Calculated properties

At the r²SCAN level, orthorhombic NaSr3SiS3 in Pban shows an optical dielectric constant calculated with r2SCAN of 4.92.
At the r²SCAN+rVV10 level, monoclinic KTb2I7 in C2/m shows a splitting between the lowest and next conduction bands at the conduction band minimum of 0.08 eV, a minimum splitting between the top two valence bands near the VBM of 0.00 eV, a hole effective mass in the lightest direction of 6.70 m_e, a splitting between the spin-up and spin-down valence band maxima of 0.00 eV and an energy separation between the highest and second-highest valence bands at the VBM k-point of 0.06 eV.
At the r²SCAN+rVV10 level, rhombohedral CsC4 in R-3m shows a density of 2.65 g cm⁻³, a formation energy ΔE_cp relative to the most competing phases of 18 meV/atom, an atomisation energy per atom of 6.39 eV atom⁻¹ and a density of states at the Fermi level of 0.33 per eV per atom.
According to r²SCAN+rVV10, trigonal Ra5Sb4Te3 in P-3m1 has a V/N of 42.6 Å³ per atom.